Q: What does DD-RSH-CAM give for a substitutional vanadium impurity at the Cu site in monoclinic SrCuSbOSe2 in P21/m, #11?
A: The (+/2+) CTL above the VBM is 0.93 eV, the (+/2+) CTL below the CBM is 1.18 eV, the (−/+) CTL above the VBM is 1.65 eV, the (2−/−) CTL above the VBM is 1.87 eV and the (2−/−) CTL below the CBM is 0.24 eV.

Task: estimate the r2SCAN with HSE06 band edges result for a substitutional vanadium impurity at the Sb site in monoclinic Na2Sb4O7 in C2/c, #15 (site (0.21, 0.43, 0.28), multiplicity 8, Wyckoff letter f).
Answer: (0/+) CTL above the VBM 2.47 eV, (0/+) CTL below the CBM 1.57 eV, (−/0) CTL above the VBM 3.29 eV and (−/0) CTL below the CBM 0.74 eV

Task: estimate the r2SCAN+rVV10 with HSE06 band edges result for Mn_Pd in monoclinic PdSe2O5 in C2/c, #15.
Answer: (0/+) CTL above the VBM 1.31 eV and (0/+) CTL below the CBM 1.55 eV

Q: What does HSE give for v_O in monoclinic terbium orthotantalate (TbTaO4) in C2/c, #15 (site (0.24, 0.47, 0.21), multiplicity 8, Wyckoff letter f) (remark: 4f levels left out)?
A: The (2−/−) CTL above the VBM is 5.60 eV and the (2−/−) CTL below the CBM is 0.11 eV.

Task: estimate the DD-RSH-CAM result for Mn_i in zinc-blende Ge0.5Si0.5 (remark: further charges may be stable).
Answer: (+/2+) CTL above the VBM 0.77 eV and (+/2+) CTL below the CBM 0.24 eV

Q: What does r2SCAN with HSE06 band edges give for N_S in tetragonal ordered Mg0.5Hg0.25Cd0.25S in I-42m, #121?
A: The (−/0) CTL above the VBM is 0.75 eV and the (−/0) CTL below the CBM is 1.84 eV.

Task: estimate the HSE result for Ge_i in 4H-germanium in P63/mmc, #194 (remark: further charges may be stable).
Answer: (0/2+) CTL above the VBM 0.03 eV and (0/2+) CTL below the CBM 0.54 eV

Q: What does HSE give for Te_Sb in orthorhombic diantimony triselenide in Pnma, #62 (Wyckoff site 4c, atomic coordinates 0.25, 0.25, 0.44) (remark: further charges may be stable; The perfect crystal gains by a distortion that a defect or a carrier set off in another calculation, so it is probably unstable at 0 K, and these numbers are for the undistorted form)?
A: The (−/+) CTL above the VBM is 0.62 eV and the (−/+) CTL below the CBM is 0.27 eV.

Task: estimate the DD-RSH-CAM result for v_Sr in orthorhombic ordered Sr2.5Ca0.5AlO4F in Fmm2, #42 (Wyckoff 8d, x = 0.17, y = 0, z = 0.34).
Answer: (2−/−) CTL above the VBM 2.25 eV and (2−/−) CTL below the CBM 5.55 eV

Q: What does HSE give for v_Hg in orthorhombic CuHg2InS4 in Pmn21, #31?
A: The (2−/0) CTL above the VBM is 0.27 eV and the (2−/0) CTL below the CBM is 0.45 eV.

Q: What does HSE give for S vacancy in Sb2AsS2 in C2/m (site 4i at 0.4 0 0.07) (remark: further charges may be stable)?
A: The (0/2+) CTL above the VBM is 0.01 eV and the (0/2+) CTL below the CBM is 0.63 eV.

Task: estimate the HSE result for C_Ga in half-Heusler TaPtGa (remark: further charges may be stable).
Answer: (2−/+) CTL above the VBM 0.99 eV, (2−/+) CTL below the CBM 0.64 eV, (3−/2−) CTL above the VBM 1.03 eV and (3−/2−) CTL below the CBM 0.60 eV